r2SCAN+U gives Ba2LaCo2TaO8 in P2/m an average Bader charge of Ba of 1.58 e, an average Bader charge of La of 2.12 e, an average Bader charge of Co of 1.28 e, an average Bader charge of Ta of 2.99 e and an average Bader charge of O of -1.35 e. r2SCAN gives Zr3SiO in Cmcm an interband ε2 averaged over 800–2500 nm of 36. r2SCAN gives Pt6InAs in P4/mmm a stiffness coefficient c11 of 244 GPa, a stiffness coefficient c12 of 207 GPa, a stiffness coefficient c13 of 199 GPa, a stiffness coefficient c33 of 261 GPa, a stiffness coefficient c44 of 59.7 GPa and a stiffness coefficient c66 of 36.3 GPa. r2SCAN gives Zr6CuSe2 in P-62m a mean Bader basin volume V_Bader of Zr of 18.2 Å3, a mean Bader basin volume V_Bader of Cu of 19.4 Å3 and a mean Bader basin volume V_Bader of Se of 24.3 Å3. r2SCAN gives MgCuBaF7 in P2_1/c an effective mass of holes at 3° to the a-axis of 3.9 m_0. r2SCAN gives CuCaP2 in Fmm2 an electric field gradient Vzz at Ca of -0.25 ×10²¹ V/m², a (Vxx − Vyy)/Vzz at the Ca site of 0.80, a Ca quadrupolar coupling constant CQ (absolute value) of 0.243 MHz, a position of the highest-frequency peak in the calcium NQR spectrum of 0.048 MHz, an electric field gradient Vzz at Cu of 1.72 ×10²¹ V/m² and a (Vxx − Vyy)/Vzz at the Cu site of 0.31. r2SCAN+rVV10 predicts that UAuCsTe3 in Cmcm has an E_form of -0.96 eV atom⁻¹. r2SCAN predicts that AlAu2Mg3Ca2 in Cm has a DOS at EF of 0.49 per eV per atom. r2SCAN+U predicts that PuLiRb2F6 in Fm-3m has a μ_Pu of 4.35 μB. r2SCAN+rVV10 predicts that SrSbS2F in P-1 has a mean Bader basin volume V_Bader of Sr of 17.0 Å3, a mean Bader basin volume V_Bader of Sb of 24.1 Å3, a mean Bader basin volume V_Bader of S of 28.9 Å3 and a mean Bader basin volume V_Bader of F of 13.5 Å3. r2SCAN shifted to the HSE06 gap gives BiScO3 in R-3 a static refractive index n(0) of 2.32, a high-frequency dielectric constant ε∞ of 5.37, a real refractive index (589 nm) of 2.41, a double refraction at long wavelengths of 0.012, a refractive-index anisotropy at 589 nm of 0.003 and an Abbe coefficient of 20. r2SCAN gives Ir6MnV3 in P2_1/m a total magnetic moment per atom of 0.00 μB per atom. r2SCAN+rVV10 gives PbLa3I3 in I4132 a real part of the dielectric function at 633 nm of 4.9 and a dielectric loss factor ε″ at 633 nm wavelength of 4.8. r2SCAN gives ZrTaNb2 in P4/mmm a Ta quadrupolar coupling constant CQ (absolute value) of 791 MHz, a position of the highest-frequency peak in the tantalum NQR spectrum of 169 MHz, an electric field gradient Vzz at Nb of 1.24 ×10²¹ V/m², a (Vxx − Vyy)/Vzz at the Nb site of 0.00, a Nb quadrupolar coupling constant CQ (absolute value) of 9.58 MHz and a position of the highest-frequency peak in the niobium NQR spectrum of 1.60 MHz. r2SCAN predicts that Pa2PN5 in C2/c has a number of electrons in occupied 6d states per Pa atom of 1.9, a Pa 6d-band center vs. VBM (occupied states) of -3.40 eV, a number of electrons in occupied 5f states per Pa atom of 1.5, a Pa 5f-band center vs. VBM (occupied states) of -1.65 eV, a number of electrons in occupied 3p states per P atom of 1.1 and a P 3p-band center vs. VBM (occupied states) of -5.02 eV. r2SCAN predicts that Al4AuNi in P4/mmm has a shortest Ni–Al distance of 2.43 angstrom and a shortest Au–Al distance of 2.63 angstrom.